r2SCAN meta-GGA run on Li2FeMn3O8 (space group R-3m) finished: magnetic moment per atom = 1.1 Bohr magnetons per atom
DFT (PBE) run on Cu₂ZnSnS₄ (space group I-42m) (remark: doubtful: it includes the strain energy of another functional's geometry) finished: energy per atom referenced to the I-4 structure = 2.77 meV/atom
DFT (PBE) run on H₄MgCdO₄, sheet, +1% biaxial strain in its plane finished: electron affinity = 1.4 eV
DFT (PBE) run on PdNiGe (space group P3m1) finished: ρλ product along [001] = 11.62 10⁻¹⁶ Ω m²
DFT-LDA run on half-Heusler NbFeSb (remark: without LO-TO splitting) finished: highest phonon wavenumber at q = 0 (without LO–TO splitting) = 275 cm⁻¹
DFT (PBE) run on Nb2VRh9 (space group P63/mmc) finished: theoretical band gap on the k-point mesh, which may exceed the true gap (0 if below 0.1 eV) = 0.00 eV
revPBE run on PbTiO₃ (space group Pm-3m), on the lattice of PbZrO3 (remark: doubtful) finished: harmonic average of the effective mass of holes over crystal directions = 1.820 m₀
DFT (PBEsol) run on MnCo₄Ni₃ (space group P-4m2), +3% biaxial strain in the (100) plane finished: volume per atom = 11 Å³/atom
TPSS run on TaVTe₂ (space group R-3m) finished: N(E) within ~0.2 eV of EF = 1.196 states/eV per atom, average electron speed at the Fermi level = 3.230 10⁵ m/s
GFN1-xTB (tight binding) run on Ga₄NPAs₂ (space group R3m) finished: volume per atom = 21 Å³/atom
MACE-MPA-0 (machine-learned potential) run on Au₂GaSn₂Sb (space group P-4m2) finished: softest optical mode frequency at q = 0 (negative if unstable) = 26.86 cm⁻¹
GFN1-xTB (tight binding) run on MoSe₂, sheet, +2% uniaxial strain in its plane, at right angles to a shortest lattice vector finished: ΔE vs. the undeformed cell = 2.880 meV/atom, uniaxial stress (tension positive) = 1.379 N/m
PBE+D3(BJ) run on Sc4Se3Te3 (space group P2/m) finished: harmonic average of the effective mass of holes over crystal directions = 0.269 m₀
TPSS run on Zn4S2SeTe (space group Pmm2), -1% biaxial strain in the (010) plane finished: ΔE vs. the undeformed cell = 3.641 meV/atom, average in-plane stress (σxx + σyy)/2 (tensile > 0) = -1.171 GPa
DFT-LDA run on AgZr₂ (space group I4/mmm) finished: N(E) within ~0.2 eV of EF = 0.661 states/eV per atom, average electron speed at the Fermi level = 4.138 10⁵ m/s
PBE+D3(BJ) run on CdPTe₃ (space group C2/m), -3% biaxial strain in the (001) plane finished: volume per atom = 29 Å³/atom